First-principles data

Nb₂BSb (No. 194) by r2SCAN+SOC -> density of states within about 0.2 eV of the Fermi energy 0.332 states/eV per atom
radium cadmium antimonide (RaCd₂Sb₂) (No. 164) by LDA+SOC -> density of states within about 0.2 eV of the Fermi energy 0.039 states/eV per atom
intermetallic InAg₆Al (No. 123) by rMS-RPBEl -> density of states within about 0.2 eV of the Fermi energy 0.284 states/eV per atom
indium lead antimonide (InPbSb₂) (No. 166) by LAK -> density of states within about 0.2 eV of the Fermi energy 0.619 states/eV per atom, Fermi-surface average of v_F 8.145 10⁵ m/s
tungsten carbide (WC₂) (No. 166), on the lattice of WB2 by r2SCAN+SOC -> density of states within about 0.2 eV of the Fermi energy 0.384 states/eV per atom
intermetallic Sc₂Pd₂Zn (No. 71) by optB88-vdW -> density of states within about 0.2 eV of the Fermi energy 0.722 states/eV per atom
intermetallic RuCuAl₂ (No. 160) by optB86b-vdW -> density of states within about 0.2 eV of the Fermi energy 0.500 states/eV per atom
intermetallic Ta₂W₂Ti (No. 107) by HSE12s -> density of states within about 0.2 eV of the Fermi energy 1.083 states/eV per atom
intermetallic Sc₃CoIn₂ (No. 123) by DFT-PBEsol -> density of states within about 0.2 eV of the Fermi energy 0.529 states/eV per atom, spin polarization around the Fermi energy -2.58 %, Voigt–Reuss–Hill shear modulus 39.57 GPa, E_Hill 102.9 GPa, C11 137.1 GPa, C12 40.79 GPa
intermetallic MgPt₂In (No. 139), +3% biaxial strain in the (001) plane by LAK -> density of states within about 0.2 eV of the Fermi energy 0.422 states/eV per atom, Fermi-surface average of v_F 7.237 10⁵ m/s
intermetallic Zr₂MoAu (No. 123) by AM05 -> density of states within about 0.2 eV of the Fermi energy 0.789 states/eV per atom, Fermi-surface average of v_F 3.976 10⁵ m/s
CV₂ (No. 164), -2.4% uniaxial strain along [11-20] by DFT (r2SCAN) -> density of states within about 0.2 eV of the Fermi energy 0.394 states/eV per atom, strain energy 7.447 meV atom⁻¹, σ (uniaxial, tension positive) -9.473 GPa
InSb (R-3m) by optB86b-vdW -> density of states within about 0.2 eV of the Fermi energy 0.649 states/eV per atom, Fermi-surface average of v_F 9.778 10⁵ m/s
WCrSi2C4 (P3m1) by DFT-PBEsol -> density of states within about 0.2 eV of the Fermi energy 0.411 states/eV per atom, spin polarization around the Fermi energy 11.04 %, Voigt–Reuss–Hill shear modulus 96.93 GPa, E_Hill 253.2 GPa, C11 377.5 GPa, C12 108.4 GPa
intermetallic RuNiPt₂ (No. 225) by DFT-PBEsol -> density of states within about 0.2 eV of the Fermi energy 1.299 states/eV per atom, Fermi-surface average of v_F 2.627 10⁵ m/s, spin polarization around the Fermi energy -18.32 %, maximum local spin moment 1.143 μ_B
intermetallic Nb₂MoRh (No. 225) by WC -> density of states within about 0.2 eV of the Fermi energy 1.091 states/eV per atom, Fermi-surface average of v_F 3.417 10⁵ m/s
dititanium carbide (No. 162) by WC -> density of states within about 0.2 eV of the Fermi energy 1.026 states/eV per atom
cadmium hafnium arsenide (CdHfAs₂) (No. 166) by BEEF-vdW -> density of states within about 0.2 eV of the Fermi energy 0.285 states/eV per atom, Fermi-surface average of v_F 5.239 10⁵ m/s
C15 NaPt₂ (No. 227) by WC (remark: doubtful) -> density of states within about 0.2 eV of the Fermi energy 0.407 states/eV per atom
gamma′-TaCo₃ by OFR2 -> density of states within about 0.2 eV of the Fermi energy 0.787 states/eV per atom, Fermi-surface average of v_F 2.843 10⁵ m/s
BaSrNb2O6 (Fm-3m), at 5 GPa by DFT (r2SCAN) -> density of states within about 0.2 eV of the Fermi energy 0.236 states/eV per atom
zirconium tantalum nitride (ZrTa₂N) (No. 129) by DFT (LDA) -> density of states within about 0.2 eV of the Fermi energy 0.656 states/eV per atom
titanium nitride (No. 189), on the lattice of TiO by TASK -> density of states within about 0.2 eV of the Fermi energy 0.600 states/eV per atom
intermetallic CaIrGa₃ (No. 107), on the lattice of CaIrSn3 by DFT-PBEsol (remark: doubtful: a control may not isolate what it is meant to, or may not be quite as described) -> density of states within about 0.2 eV of the Fermi energy 0.559 states/eV per atom, free-carrier plasma energy averaged over all directions 3.111 eV, ħω_p,ab 2.695 eV, free-carrier plasma energy in the c direction 3.810 eV, direction-averaged ρλ 24.18 10⁻¹⁶ Ω m², ρ_0λ within the basal plane 30.47 10⁻¹⁶ Ω m²